- Cr6PdGa4 in Cmc21, (010) surface: DFT-r2SCAN surface energy per unit area 2.07 J/m^2
- MgGa2TiO6 in P-1: DFT-r2SCAN calculated density 4.69 g/cc, energy relative to the most stable decomposition products 30 meV/atom, E_coh per atom 5.55 eV per atom
- CoSn2 in I4/mcm: DFT-r2SCAN max. atomic moment 0.59 μ_B, magnetisation μ0M 0.00 T, abs(P(EF)) 0.00 %, lowest energy among non-FM spin configurations, referenced to FM -18 meV per magnetic atom
- CrZn3P4 in Pc: r²SCAN+rVV10 formation energy -0.21 eV per atom
- Cs4SiBr3 in I-43m, compare: mixture: BEEF-vdW against the same mixture relaxed again reaction energy for formation from competing phases with the BEEF-vdW functional 13 meV/atom
- BeScON in Pca2_1: r²SCANh calculated Eg 1.80 eV
- Re3HSe4 in C2/m: r²SCAN+rVV10 magnetic moment per atom 0.00 μB/atom
- AgCuZnGeTe4 (110) surface in I-4: r²SCAN+rVV10 (remark: perhaps lowered by a distortion) surface energy per unit area 0.48 J/m^2
- Cu2MoO5 in C2/m: r²SCAN+U calculated density 5.42 g/cc, energy relative to the most stable decomposition products 25 meV/atom
- Sc5Hf3Ni8 in Pm-3m: DFT-PBEsol formation energy -0.47 eV per atom
- ScHfMnBe in F-43m: DFT-r2SCAN max. atomic moment 3.53 μ_B, magnetisation μ0M 0.41 T, abs(P(EF)) 42 %, lowest energy among non-FM spin configurations, referenced to FM 148 meV per magnetic atom
- Co2TaTe2 in P2/m, without spin polarization: r²SCAN+rVV10 calculated density 9.54 g/cc, E_coh per atom 4.90 eV per atom, N(EF) 0.644 per eV per atom